Simulation summary

Ti2Cl3Br3, 2D sheet, biaxial strain ε∥ = +0.5%
functional: PBE+rVV10L
remark: doubtful: the gap is so narrow that the bands may be crossed or inverted
calculated energy gap: 0.07 eV

trigonal Ga3P2As in P3m1
functional: B3LYP
calculated energy gap: 2.03 eV

orthorhombic CoNiAl2 in Cmmm, biaxially strained by +1% in the (001) plane
functional: PBE
calculated energy gap: 0.00 eV

trigonal lithium thioindate (LiInS2) in P3m1
functional: GW (G0W0@PBE)
calculated energy gap: 1.95 eV
experimental value: LiInS2 (Pna21): band gap 3.56 eV (298 K)